Computed values

We ran DFT-LDA on Bi_Se in Nb1 S6 Se2 W3 in Imm2 (substitution level 1/4) (remark: doubtful: it includes the strain energy of another functional's geometry) and found that its substitution energy is 2.17 eV.

We ran r²SCAN on Ga_Zn in zinc metasilicate in R3m (substitution level 1/7) (remark: doubtful) and found that its substitution energy is 0.09 eV.

When As substituting for Te (site 3 of 3) in Cd4ZnSe2Te3 in C2 (1 in 9) is calculated with PET-OMat-S+D3(BJ) (machine-learned potential), the substitution energy is 1.15 eV.

When Pb substituting for Al in Y2InAlN4 in Pm (1 in 4) is calculated with BLYP (remark: doubtful: it includes the strain energy of another functional's geometry), the substitution energy is 3.76 eV.

When a vanadium atom occupying a Cr lattice site in C1 Cr1 Mo1 Si2 Y2 in Cm (substitution level 1/4) is calculated with HSE, the substitution energy is -1.61 eV.

We ran rVV10 on Mg substituting for Si in orthorhombic SiSe2 in Ibam (1 in 12) (remark: doubtful) and found that its substitution energy is 0.40 eV.

When Te_S (site 2 of 2) in a sheet of Br2 Hf1 S2 (substitution level 1/12) is calculated with LAK (remark: doubtful: it includes the strain energy of another functional's geometry), the substitution energy is 1.07 eV.

We ran rVV10 on Mg_Bi in kawazulite (Bi₂Te₂Se) (substitution level 1/14) and found that its substitution energy is -0.62 eV.

We ran PET-OMat-S (machine-learned potential) on Mn_Cu in chalcopyrite CuBS₂ (substitution level 1/8) and found that its substitution energy is 0.77 eV.

When Pb_Cu in stannite-type Cu₂ZnSiTe₄ (substitution level 1/8) is calculated with HSE (remark: doubtful: it includes the strain energy of another functional's geometry), the substitution energy is 2.22 eV.

We ran DFT-LDA on Ta substituting for Zr (next to 1 B and 5 N) in Zr5BN4 in I4/m (1 in 15) (remark: doubtful: it includes the strain energy of another functional's geometry) and found that its substitution energy is 1.37 eV.

We ran MACE-MPA-0 (machine-learned potential) on Bi_Pd in In7 Pd3 in Im3̄m (substitution level 1/12) and found that its substitution energy is 2.09 eV.

When Zn_Ru in Ba2 La1 O6 Ru1 in R3̄ (substitution level 1/4) is calculated with GGA-PBEsol (remark: not the ground state), the substitution energy is 2.78 eV.

When S_O (site 2 of 3) in Ge2 Mn1 O7 Sr2 in P4̄2₁m (substitution level 1/28) is calculated with r2SCAN+rVV10 (remark: doubtful: it includes the strain energy of another functional's geometry), the substitution energy is 2.07 eV.

We ran r²SCAN on Sn substituting for Hf (next to 1 C and 4 N) in Hf8C3N4 in C2/m (1 in 16) and found that its substitution energy is 5.29 eV.

We ran GGA-PBEsol on Ti_Mo in A15 Mo₃Pt in Pm3̄n (substitution level 1/24) (remark: doubtful) and found that its substitution energy is -1.05 eV.

We ran DFT-LDA on Sn_Ga (site 5 of 5) in Al2 Ga5 N8 Sc1 in Cm (substitution level 1/10) (remark: doubtful: it includes the strain energy of another functional's geometry) and found that its substitution energy is 2.81 eV.

We ran r2SCAN+rVV10 on N_O (1-fold site) in F3 O4 P1 Sn3 in P1 (substitution level 1/12) and found that its substitution energy is 4.30 eV.

When B substituting for C (site 1 of 8) in Zr3NbSi4C8 in Pm (1 in 16) is calculated with HSE (remark: doubtful: it includes the strain energy of another functional's geometry), the substitution energy is 0.77 eV.

We ran mBEEF on Li substituting for As in CdAs2 in I4122 (1 in 16) (remark: doubtful: it includes the strain energy of another functional's geometry) and found that its substitution energy is 1.06 eV.

We ran r2SCAN+rVV10 on Ga_Co in Al2 Co2 Cu1 in R3̄m (substitution level 1/14) and found that its substitution energy is -0.43 eV.

We ran vdW-DF3-opt2 on Pb substituting for K in KTaO3 in Pm-3m (1 in 8) (remark: doubtful: it includes the strain energy of another functional's geometry) and found that its substitution energy is 2.43 eV.

When Mg substituting for Y in YB6 in Pm-3m (1 in 8) is calculated with r2SCAN-L (remark: doubtful: it includes the strain energy of another functional's geometry), the substitution energy is 2.74 eV.

When Cl_S (site 2 of 4) in Mn1 S4 Sb2 in P1̄ (substitution level 1/16) is calculated with r²SCAN (remark: not the ground state; doubtful: it includes the strain energy of another functional's geometry), the substitution energy is 0.37 eV.

We ran GGA-PBEsol on In_V in rhombohedral vanadium sesquioxide (substitution level 1/16) (remark: doubtful) and found that its substitution energy is 3.35 eV.

When Pt_Si in tetragonal iron disilicide (substitution level 1/16) is calculated with PET-MAD-S 1.6 (machine-learned potential), the substitution energy is -0.21 eV.

We ran HSE on P substituting for O in MoOCl3 in C2 (1 in 6) (remark: doubtful: it includes the strain energy of another functional's geometry) and found that its substitution energy is 4.15 eV.

We ran AM05 on Re substituting for Sn in SnS2 in No. 141 (1 of 8 replaced) (remark: doubtful: it includes the strain energy of another functional's geometry) and found that its substitution energy is 1.07 eV.

We ran r²SCAN on Br_S in N1 S1 Sc4 in C2/m (substitution level 1/6) and found that its substitution energy is 2.61 eV.

We ran GGA-PBEsol on Hf substituting for Zr in Ba3Zr2TaO9 in P-3m1 (1 in 4) and found that its substitution energy is -0.12 eV.

When In_Zn in Ba1 Sr2 Zn1 in C2/m (substitution level 1/8) is calculated with PET-OMat-S (machine-learned potential), the substitution energy is -0.51 eV.

We ran vdW-DF3-opt1 on Y_Ti in baddeleyite titanium dioxide (substitution level 1/8) (remark: doubtful: it includes the strain energy of another functional's geometry) and found that its substitution energy is 1.56 eV.